## CoLiNa2F6 [I4/m]
r2SCAN+U shifted to the HSE06 gap results
n⊥c (λ = 589 nm): 1.51
refractive index nc at 589 nm: 1.50

## CuRbBr2F [P21/m]
HSE06 results
computed electronic band gap: 2.3 eV